Computed values

With RPBE+D4, we obtain for Ru substitution for Si at the Si-terminated CoSi$_{2}$(111) ∥ bilayer graphene CSL interface (area per solute 1.10 nm², commensurate at 3:7 surface cells, twist angle of 10.9°, in-plane strains of 0.1% and 0.1% in the graphene) (remark: the same calculation in r2SCAN missed its lab check; an idealized interface, with no sites tried inside the graphene) a Rice-Wang strengthening energy per solute atom (positive = strengthening, negative = embrittling), solute remaining on the CoSi$_{2}$ surface of -0.04 eV.
Calculations on W substituting for Al at the Σ5 (310)[001] symmetric tilt grain boundary in θ-CuAl$_{2}$ (1 solute atom per 0.91 nm²) with r2SCAN (remark: not checked against measurements) yield a free-surface minus interface segregation energy per solute atom (Rice-Wang, negative = embrittling), with the solute at its as-cleaved surface site of 1.08 eV, a work of separation with solute minus that without, per area (solute not moved to another surface site after cleavage) of 0.19 J/m² and a surface segregation energy from a substitutional site in bulk CuAl$_{2}$, solute left at its as-cleaved site (negative if bound) of 0.53 eV.
With r2SCAN, we obtain for Cr at the Rh(111)/TiN(111) coincidence interface with Ti-terminated TiN (1 solute per 1.00 nm², 16:13 surface unit cell match, twist angle 13.9°, TiN strain -0.4% and -0.4%) (remark: this method missed its lab check; an idealized interface, with no sites tried inside the TiN; the conductor would break within itself first) a Rice-Wang strengthening energy per solute atom (positive = strengthening, negative = embrittling), solute remaining on the TiN surface of 1.14 eV and a W$_{sep}$(segregated) − W$_{sep}$(clean) per unit area, solute on the TiN fracture surface of 0.18 J/m².
Calculations on Fe at the Σ5 (210)/[001] symmetric tilt GB in body-centred cubic Mo (1 solute atom per 0.89 nm²) with r2SCAN (remark: only its sign was checked against measurements) yield a Rice-Wang ΔW$_{sep}$ per solute, most favorable free-surface site on either side of the fracture (< 0 embrittling) of -0.44 eV and a W$_{sep}$(segregated) − W$_{sep}$(clean), solute at the lowest-energy site on either fracture surface of -0.08 J/m².
Calculations on F at the coincidence boundary between Ru (0001) and 3C-SiC (111) terminated by Si (1 solute per 0.76 nm², 4:3 surface unit cell match, twist angle 30°, SiC strain 1.4% and 1.4%) with RPBE (remark: the same calculation in r2SCAN missed its lab check; an idealized interface, with no sites tried inside the SiC; includes a transfer of charge that parted faces wouldn't have) yield a Rice-Wang strengthening energy per solute atom (positive = strengthening, negative = embrittling), solute remaining on the SiC surface of -4.50 eV.
Calculations on Ni at the coincidence interface of Mo(110) with two sheets of graphene (one solute atom per 1.12 nm², matched at 16:22 surface cells, rotated by 6.2°, graphene strained by -0.1% and -2.6%) with rev-vdW-DF2 (remark: the same calculation in r2SCAN missed its lab check; an idealized interface, with no sites tried inside the graphene) yield a solute-induced change in the work of separation per solute atom in the Rice-Wang model, solute on the Mo side after fracture (negative = embrittling) of 0.08 eV.
With RPBE, we obtain for germanium at the coincidence-lattice interface of ruthenium (0001) with the titanium-terminated (111) face of TiN (1 solute per 1.01 nm², 16:13 surface unit cell match, twist angle 13.9°, TiN strain 0.3% and 0.3%) (remark: the same calculation in r2SCAN missed its lab check; an idealized interface, with no sites tried inside the TiN; the conductor would break within itself first) a Rice-Wang strengthening energy per solute atom (positive = strengthening, negative = embrittling), solute remaining on the TiN surface of -0.49 eV.
Calculations on Sn segregated at the Σ9 (221)[1$\bar{1}$0] symmetric tilt grain boundary in fcc Rh (1 solute atom per 0.87 nm²) with RPBE (remark: only its sign in r2SCAN was checked against measurements) yield a Rice-Wang ΔW$_{sep}$ per solute, most favorable free-surface site on either side of the fracture (< 0 embrittling) of -1.33 eV.
Calculations on Sb at the coincidence interface of Cu(111) with Ta-terminated trigonal Ta2N(0001) (one solute atom per 0.72 nm², matched at 13:9 surface cells, rotated by 13.9°, Ta2N strained by -1.2% and -1.2%) with PBEsol (remark: the same calculation in r2SCAN missed its lab check; an idealized interface, with no sites tried inside the Ta2N; the conductor would break within itself first) yield a solute-induced change in the work of separation per solute atom in the Rice-Wang model, solute on the Cu side after fracture (negative = embrittling) of -1.50 eV.
Calculations on Sb at the coincidence interface of Mo(110) with Ru(0001) (one solute atom per 1.05 nm², matched at 15:16 surface cells, rotated by 24.7°, Ru strained by 3% and 0.9%) with r2SCAN (remark: this method missed its lab check; an idealized interface, with no sites tried inside the Ru) yield a solute-induced change in the work of separation per solute atom in the Rice-Wang model, solute on the Ru side after fracture (negative = embrittling) of -2.09 eV and a change in ideal work of separation per area, solute remaining on the Ru surface of -0.32 J/m².
Calculations on substitutional Cu on Al sites at the RuAl(110)/TaN(0001) interface (WC-type TaN, Ta-terminated) (1 solute per 1.51 nm², 6:10 surface unit cell match, twist angle 24.7°, TaN strain 1.6% and -0.5%) with PBEsol (remark: the same calculation in r2SCAN missed its lab check; an idealized interface, with no sites tried inside the TaN; the conductor would break within itself first) yield a Rice-Wang strengthening energy per solute atom (positive = strengthening, negative = embrittling), solute remaining on the TaN surface of 1.53 eV.
With PBEsol, we obtain for Mg at the coincidence interface of W(001) with TiN(001) (one solute atom per 0.80 nm², matched at 8:9 surface cells, rotated by 45°, TiN strained by -0.2% and -0.2%) (remark: the same calculation in r2SCAN missed its lab check; an idealized interface, with no sites tried inside the TiN) a Rice-Wang strengthening energy per solute atom (positive = strengthening, negative = embrittling), solute remaining on the TiN surface of 1.11 eV.